Calculated properties

formula & symmetry & method & mean electron mass [electron masses] \\
\hline
Tl$_{2}$RbAsF$_{6}$ & Fm$\bar{3}$m, No. 225 & LAK & 0.73 \\